Crystal; Symmetry; System; Functional; Result
BeCl2; I213, #199; -; r²SCAN0; total magnetic moment per atom 0.0 μB per atom
Fe4HfTa; F-43m, #216; j: 0.7, double counting: fixed, kelvin: 600; PBEsol+DMFT at 600 K with J = 0.7 eV and a fixed double counting, paramagnetic; "paramagnetic DMFT band gap 0.0 eV; DMFT mass enhancement 1/Z 1.8; Sommerfeld parameter γ per f.u. in dynamical mean-field theory (DMFT) 52.4 mJ/(mol K²); largest long-lived local moment along one axis in paramagnetic DMFT 0.7 μ_B; largest equal-time local moment ⟨m_z²⟩^(1/2) from dynamical mean-field theory (DMFT) 1.89 μ_B"
F6SnZr; R-3, #148; -; r²SCAN+U; static dielectric constant κ 17
Cd3Cr2O6; C2/m, #12; -; r²SCAN+U; formation energy -1.7 eV atom⁻¹